Computed values

Compound  Symmetry  System  Method  Remark  Result
a-SiBCN containing 8 at.% H (Si28B24N54C8H10 cell)  -  one CO molecule, at one cell's bottleneck, in a ring of 7 Si, 2 B and 9 N atoms, centred 1.65 Å from the nearest atom of the undisturbed glass, closest contact C to H 1.93 Å  r2SCAN+rVV10  not checked against measurements; the glass is a bond-switching model; for the intact gas, which may also react with the glass  permeation energy barrier ΔE_perm (top of the easiest pathway through the glass, with the free gas as zero) 0.54 eV; energy barrier for diffusion along the easiest path through the glass (highest point minus lowest-energy site) 0.99 eV; zero-point energy correction to the permeation barrier 0.05 eV
product complex of the gas-phase reaction Hf(CH3)2Cp2 + SiH(OSiH3)3 → HfH(CH3)2Cp + Si(OSiH3)3(cyclo[CHCHCHCHCH])  -  singlet; second reactant: a molecular model of a hydride; surface modeled: silica  ωB97X-D3(BJ)  -  bond order (Mayer) of the additional Hf···O bonding interaction between the reactants 0.29; total Hirshfeld charge of the reactant 1 fragment 0.04 e
gas-phase reaction MoPhCl5 → MoCl5 + Ph  -  -  a collision-limit estimate on ωB97M-V//PBE0-D3(BJ)  not checked against measurements; unsure, as CCSD(T) disagrees; at the collision or kT/h limit  log10 of the upper limit to the high-pressure-limit rate constant (s⁻¹) at 300 °C 13.1; log10 of the upper limit to the high-pressure-limit rate constant (s⁻¹) at 400 °C 13.1
the gas-phase reaction Hf(nPr)(OMe)3 → HfH(OMe)3 + propene  -  -  ωB97M(2)//PBE0-D3(BJ)  not checked against measurements  enthalpy of activation at 298 K (one step) 140.5 kJ/mol
isolated Ru atom on free-standing monolayer h-BN with a 55-77 Stone-Wales defect  -  where it lands from below  r2SCAN+rVV10  this method missed its lab check; the atom heals the defect  z (mid-plane of the sheet = 0) -1.80 angstrom
hydroxyl-terminated α-Al2O3(0001) at a bridging OH coverage of 15.3 nm⁻²  -  F atom (in F3Sn; bonded to Sn; accepting an H bond from O; one of 3 alike) of reacted SnF4 (split into F3HOSn (with OH from the slab, on O) and F (on Al)), coverage 0.73 per nm²  r2SCAN+rVV10  other products may be lower  bonded F–Sn distance 1.92 angstrom; H-bond distance as acceptor, measured to the H on the donor O 2.09 angstrom; height above the topmost non-hydrogen atom of the adsorbate-free surface 2.6 angstrom
wurtzite AlN co-doped with Be (4.17% of cation sites) and Sn (4.17% of cation sites)  -  stress-free, one quasi-random Al44Be2Sn2N48 cell  r2SCAN  -  ε11^S (static, ⊥ c) 8.14; c-axis static dielectric constant, strain-clamped 9.55
cubic GaP  #216  N substituting for P at an intrinsic stacking fault (ISF) on (111), charge 0  r2SCAN (VASP)  not checked against measurements  E_seg at the site nearest the fault plane, negative for binding 0.033 eV; segregation energy at the lowest-energy site near the fault (negative = bound) 0.008 eV; change in the fault energy per 1% of sites (of the P sites, estimated for a dilute random solution) -0.4 mJ/m²
a-InGaZnO4  -  O atom (bonded to 1 In, 2 Ga and 1 Zn; 3.66 Å from the defect) at an O vacancy (charge +2; the missing O was bonded to 2 In and 2 Zn; nearest metals Zn at 2.1 Å, In at 2.3 Å, In at 2.4 Å, Zn at 2.6 Å and Ga at 3.2 Å)  r2SCAN  such values missed their lab check; a learned potential made the glass  oxygen-17 quadrupolar coupling C_Q 3.27 MHz; asymmetry ηQ of the quadrupole coupling tensor 0.35
the reaction SiCl2N(CH3)2* → N(CH3)2* + SiCl2* on Si-terminated NbSi2(10-12)  -  -  harmonic transition-state theory on optB88-vdW//rev-vdW-DF2  the same calculation in rev-vdW-DF2 missed its lab check on barriers  log10 kf(200 °C) in s⁻¹ 7.8; log10 kf(300 °C) in s⁻¹ 8.9; log10 kf(400 °C) in s⁻¹ 9.6; log10 of the reverse rate constant in s⁻¹ at 300 °C, per site at unit coverages 9.6
TiF adsorbed on Si/Ti-terminated C54-TiSi2(131) (axes a < b < c)  -  -  r2SCAN+rVV10//rev-vdW-DF2  the same calculation in rev-vdW-DF2 missed its lab check  E_f [reference phases: Ti(s), HF(g), H2(g)] -2.51 eV
In-Ga-Zn oxide (amorphous, 5:1:3 metal atomic ratio)  -  In atom (bonded to 5 O; 2.90 Å from the defect) at interstitial H (charge +1; as a hydroxyl; nearest metals Zn at 2.2 Å, Ga at 2.4 Å, In at 2.5 Å, In at 2.8 Å and In at 2.9 Å)  LAK on r2SCAN geometries  such values missed their lab check, which had only other elements; a learned potential made the glass  quadrupole coupling constant C_Q of ¹¹⁵In 204 MHz
N occupying the oxygen site in amorphous 1:1:2 In-Ga-Zn oxide  -  at an O site originally bonded to Zn at 1.98 Å, In at 2.11 Å, Zn at 2.13 Å, In at 2.21 Å  HISS  a learned potential made the glass; not checked against measurements, and a related check on crystals missed; a single hole may be bound too weakly; one site in one model  effective U of the defect 0.15 eV
gas-phase reaction Si(NH2)3(NMe2) → Si(NH2)2(NMe2) + NH2  -  -  PBE0-D3(BJ)  -  reactant Si-N distance to the leaving group 1.721 angstrom; overall Wiberg-Mayer bond order between the leaving ligand and the rest of the complex 0.83; relaxed bond stiffness (inverse compliance) of the bond being cleaved 387 N/m; Bader charge of the leaving ligand in the reactant -0.79 e; electronic dissociation energy to unrelaxed fragments 477 kJ/mol
clean In2O3(111) surface of the bixbyite phase  -  ligand transfer O* + SF4 → O-SF3* + F*, which hands F to a top In atom (originally bonded to 5 O), 1.78 nm² cell  r2SCAN+rVV10  not checked against measurements  E_ads before reaction (negative = bound) -1.06 eV
O-vacancy defect near the interface of an amorphous HfO2 film on amorphous In3GaZn2O8  -  2.8 Å into the amorphous In3GaZn2O8 from interface 2, at a site bonded to 3 In + 1 Zn  HSE06  one site in one model; one charge is only metastable; the glass itself may hold the carrier; a lower structure may be missing; this method missed its lab check  Et − Ev (+2/+1), a-In3GaZn2O8 2.30 eV; Ec − E(+2/+1), amorphous In3GaZn2O8 -0.04 eV; Et − Ev (+2/+1), a-HfO2 2.38 eV; Ec − E(+2/+1), amorphous HfO2 3.18 eV